DFT results

| Compound | Symmetry | Method | Remark | Enthalpy of formation [eV per atom] |
|---|---|---|---|---|
| orthorhombic V2Co3Cu | Amm2 | PET-OMat-S (machine-learned potential) | - | -0.04 |
| monoclinic Ag2HgSiSTe3 | Cm | r²SCAN | - | -0.20 |
| orthorhombic MnRhCu6 | Fmmm | GGA-PBEsol | - | 0.05 |
| triclinic ordered AuAl0.5Ga0.5S0.5Se1.5 | P1 | r²SCAN | - | -0.57 |
| orthorhombic MoNbS4 | Pmma | LDA | doubtful: it includes the strain energy of another functional's geometry | -1.16 |
| tetragonal YFeGe | P4/nmm | r²SCAN | doubtful: a missing or small moment may come from starting with too little spin, or none | -0.40 |
| tetragonal Ag2CuAlTe4 | I-4 | GGA-PBEsol | - | -0.11 |
| tetragonal VIr2Zn | P4/mmm | GGA-PBEsol | - | -0.40 |